Formula  Symmetry  Case  Theory  Result
ordered W0.75Mo0.25Se1.5Te0.5  #25  +1.8% [010]/[001] shear strain  PBE+D3(BJ)  mean distance to the nearest neighbour 2.561 Å; shortest distance from W to its first shell of neighbours 2.519 Å; longest distance from W to its first shell of neighbours 2.699 Å
CuAlSb2P2  C2  on the lattice of CuAlAs2P2  PBEsol  mean distance to the nearest neighbour 2.352 Å; mean distance from the Sb site to its 4 nearest neighbours 2.567 Å
Cl2CuN2Rh2  #160  +2.25% (11-20) biaxial strain, out-of-plane dimension fixed  PBEsol  mean distance to the nearest neighbour 2.084 Å; shortest distance from Cl to its first shell of neighbours 2.297 Å; longest distance from Cl to its first shell of neighbours 2.621 Å
MoWTe4  -  sheet, +0.75% biaxial strain in its plane  LDA  mean distance to the nearest neighbour 2.700 Å; height between the outermost atoms 3.586 Å; shortest distance from W to its first shell of neighbours 2.703 Å; longest distance from W to its first shell of neighbours 2.705 Å